Calculated properties

electron-capture-induced dissociation of vapor-phase W(NH2) into NH2 and W⁻ / ωB97M-V//ωB97X-D3(BJ) (remark: not checked against measurements; a ground state's spin is unsure) / thermochemical reaction threshold ΔE(0 K) 2.91 eV